First-principles data

Q: What does HSEsol give for KCu16Be7Si8Te31Br (Cm, No. 8)?
A: The magnetic moment is 0.00 μB per atom.

Q: What does r2SCAN give for the rubidium copper aluminum oxide RbCu3Al4O8 (R-3m, No. 166)?
A: The magnetic moment is 0.00 μB per atom.

Q: What does r²SCAN+rVV10 give for La2NiBi intermetallic (Pnma, No. 62)?
A: The magnetic moment is 0.00 μB per atom.

Q: What does r2SCAN give for YNi6Pt24Pb (P4/mmm) (remark: the magnetic order is undecided)?
A: The magnetic moment is 0.35 μB per atom.